First-principles data

GGA-PBEsol gives one W atom adsorbed on two Ag monolayers grown pseudomorphically on Pt(111) (remark: not checked against measurements; the added element's arrangement is assumed) a minimum activation energy for surface diffusion by hopping of 0.026 eV.
LAK on r2SCAN geometries predicts that an O atom (bonded to 1 Ga and 3 Zn; 3.86 Å from the defect) at an O vacancy (charge +2; the missing O was bonded to 3 Ga; nearest metals Ga at 2.5 Å, Ga at 3.3 Å, Zn at 3.3 Å, Zn at 3.4 Å and Ga at 3.5 Å) in amorphous Ga-Zn-O with Ga:Zn = 2:1 (remark: such values missed their lab check; a learned potential made the glass; includes a lasting rearrangement of the glass; the sign means little, as η is near 1) has an electric quadrupole coupling constant C_Q of the O-17 nucleus of 0.71 MHz.
r2SCAN ΔSCF predicts that the S_{O}–La_{Hf} pair in monoclinic hafnia in P21/c, No. 14 (charge +1, on the O site with 3 Hf at 2.04 to 2.14 Å, atom: Hf with 6 O at 2.03 to 2.26 Å and 1 S at 2.52 Å, 2.3 Å from the defect) (remark: such values missed their lab check, which had only other elements; the frozen core may make Hf's shifts 10 to 20% too large) has a ΔE_B(Hf 4f) relative to the perfect crystal of 0.22 eV, a Hf 4f initial-state CLS vs. defect-free bulk of 0.38 eV and a final-state contribution to the Hf 4f core-level shift relative to the perfect crystal of -0.16 eV.
transition-state theory on r2SCAN+rVV10 predicts that the reaction O-H* + O-Ti(OMe)3* → (O)2Ti(OMe)2* + MeOH (later ligand exchange; following O-H* + Ti(OMe)4 → O-Ti(OMe)3* + MeOH; the grafted Ti is bonded to one O and one OH of the surface) on hydroxylated anatase TiO2(001) with 4.7 terminal OH/nm² (1.28 nm² surface cell) (remark: this method missed its lab check on barriers; may be largely strain; the products lie above the transition state) has a lg(k/s⁻¹) at 100 °C of 3.8, a lg(k/s⁻¹) at 200 °C of 5.5, a lg(k/s⁻¹) at 300 °C of 6.6 and a lg(k/s⁻¹) at 400 °C of 7.3.
r²SCAN gives sulfur on the phosphorus sublattice at the P-core 30° Shockley partial dislocation in indium(III) phosphide (InP) in F-43m, No. 216 (Burgers vector 1/6⟨112⟩, line along ⟨110⟩, glide plane (111), core structure: glide set, with its core atoms paired along the line, one defect per 16.7 Å of line) (remark: this method missed its lab check in Si; includes the potential of a charged line, which depends on the cell) a defect–dislocation interaction energy at defect charge q = +1, with attraction counted as positive of 0.04 eV.
RPBE on r2SCAN geometries gives the point defect Fe_{C} in zirconium monocarbide (ZrC) in Fm-3m, No. 225 (chemical potentials bounded by the elemental phases or spontaneous vacancy formation, competing compounds not considered) (remark: not checked against measurements) a defect formation energy of dissolved Fe, Zr-rich chemical potentials, bulk Fe reference of 4.17 eV and a defect formation energy of dissolved Fe, C-rich chemical potentials, bulk Fe reference of 5.04 eV.
r²SCAN gives interstitial H paired with Cl substituting for Mo in molybdenum (Mo) in Im-3m, No. 229 (supercell with 108 lattice sites) (remark: not checked against measurements; only an order of magnitude, with no vibrational entropy) an equilibrium log₁₀[c_pair/(c_1 c_2)] in dilute solution at 100 °C (c_1 and c_2 for unpaired atoms, all concentrations per host atom) of 8.8 and an equilibrium log₁₀[c_pair/(c_1 c_2)] in dilute solution at 400 °C (c_1 and c_2 for unpaired atoms, all concentrations per host atom) of 4.8.
r2SCAN on HSE06 geometries predicts that the H_{i}–S_{O} pair in α-quartz silicon dioxide in P3221, No. 154 (charge 0, spin 1/2, about C1 symmetry, nucleus: S with 2 Si at 2.08 to 2.09 Å and 1 H at 2.21 Å, part of the defect, 2.21 Å from the atom with the most spin) (remark: this charge is never the stable one; the isotropic part lacks core polarization) has an isotropic ³³S hyperfine constant of 32.1 MHz and a ³³S axial hyperfine coupling constant b (where A∥ = a + 2b) of 16.9 MHz.
HSE gives the point defect W_{Ga} in hexagonal gallium(III) nitride (charge +1, spin 1, about C3v symmetry, nucleus: Ga with 4 N at 1.94 to 1.98 Å, 3.28 Å from the atom with the most spin, mean of 3 alike) (remark: the isotropic part lacks core polarization) a ⁶⁹Ga isotropic hyperfine coupling of 42.8 MHz and a ⁶⁹Ga anisotropic hyperfine parameter b (A∥ = a + 2b) of 2.38 MHz.
LAK with a full core hole on r2SCAN geometries gives an O atom (of a hydroxyl; neighbours Ga at 2.03 Å (which has 5 O), Zn at 2.04 Å (4 O), In at 2.16 Å (6 O); H at 0.994 Å; 0.99 Å from the defect) at interstitial H (charge +1; as a hydroxyl; nearest metals Zn at 2.4 Å, Ga at 2.5 Å, In at 2.7 Å, Zn at 2.8 Å and Zn at 2.9 Å) in amorphous InGaZnO_x (In/Ga/Zn molar ratio 1/2/1) (remark: such values missed their lab check; a learned potential made the glass) an O K-edge absorption onset shift relative to the same atom without the defect of 1.93 eV and a change in oxygen K-edge X-ray absorption centroid energy from that of the same atom without the defect of 0.82 eV.
rev-vdW-DF2 predicts that the band of the bend of OH bonded to Ga and W (the 3rd highest in wavenumber of 3 such; one mode per cell) at the reacting site after the step O-WF5* + H2O → O-WF4(OH)* + HF (earlier: WF6 binds at O-H and loses F as HF) on amorphous InGaZnO4 with 6.9 OH per nm² (1.2 nm² cell) (remark: not checked against measurements; one small patch, and a learned potential made the glass; the product may have lower forms) has a per-cell infrared absorption intensity for light polarized normal to the surface of 11 km/mol.
PBE0-D3(BJ) on r2SCAN+rVV10 geometries predicts that the reaction Mg-O + NH3 → Mg-NH2 + H-O of one molecule with one Mg-O bond in vitreous CaMgSi2O6 (3 typical bonds, averaged) (remark: barely checked against measurements; a learned potential made the glass; probably about 0.2 eV too low, to judge by coupled cluster on molecules; the search is unsure in glasses with a metal; many such bonds gave no path; at some sites the attacked bond doesn't fully break; at some sites the product is barely a minimum) has a relative TS energy ΔE_TS (w.r.t. the gas-phase reactant and guest-free glass) of 1.72 eV.
DD-r2SCAN + one-dimensional multiphonon theory with HSE06 coupling predicts that the O_{i}–V_{Si} pair in zinc-blende Si0.5Ge0.5 (atomically ordered alloy, net magnetization 0 μB/cell (q = 0), 1 μB/cell (q = -1)) (remark: the same atoms are lower as another defect; from an extrapolated curve; other routes probably dominate; such values missed their lab check badly, and real capture can be far faster) has a direct non-radiative multiphonon capture cross-section for electrons at 300 K, defect initially in charge state 0 of 2.8e-22 cm².
HSE06 on r2SCAN geometries predicts that As_Ge at the perfect screw dislocation in germanium (Ge) in Fd-3m, No. 227 (Burgers vector 1/2⟨110⟩, line along ⟨110⟩, core structure: glide set, reconstructed with a double period, one defect per 16.1 Å of line) (remark: the same calculation in r2SCAN missed its lab check in Si; the clean core has a lower form, which was corrected for; an electronic state is unsure) has a binding energy to the dislocation (positive = attractive) at a Fermi level 0.17 eV above the VBM of 0.14 eV and a binding energy to the dislocation (positive = attractive) at a Fermi level 0.42 eV above the VBM of 0.23 eV.
r2SCAN+rVV10 gives the reaction Si2H6(g) → SiH3* + SiH3* (dissociative adsorption) at two top atoms that face each other across a trough (bare Si and bare Si) on H/Si(110) surface, H-covered everywhere but the reaction site (1.25 nm² surface cell) (remark: this method missed its lab check on barriers; a barrierless path may exist) an energy barrier measured from the adsorbed state of 0.48 eV, a transition-state energy relative to the separated reactants of 0.22 eV, a backward reaction barrier of 2.59 eV and an effective energy barrier (largest climb from any state to any later state on the path) of 0.48 eV.
HISS predicts that P on C's site next to interstitial C in 4H-SiC in P63mc (on the hexagonal site of C, net spin 0 μB at charge +1 and 1 μB at charge 0) (remark: may be a broken-symmetry spin state; it has rearranged away from the named sites; such values missed their lab check) has a Franck–Condon energy E_FC in final charge state +1, from the ground-state geometry of initial charge state 0 of 1.52 eV and a Franck–Condon energy E_FC in final charge state 0, from the ground-state geometry of initial charge state +1 of 0.60 eV.